Calculated properties

alpha-AlF3 (R-3c), interstitial Ar by r2SCAN (remark: this charge state isn't settled) → net atomic charge of Ar from Bader analysis, defect charge state +2 0.47 e